Computed values

[DFT (r2SCAN)] low-density amorphous InGaZnO4 (4.75 g/cm³), O atom (bonded to 2 Ga and 1 Zn at 1.80 to 2.06 Å), pristine structure from quench run 3 (remark: such values missed their lab check; a learned potential made the glass; the sign means little, as η is near 1): quadrupole coupling C_Q of ¹⁷O = -4.09 MHz, field-gradient asymmetry η = 0.94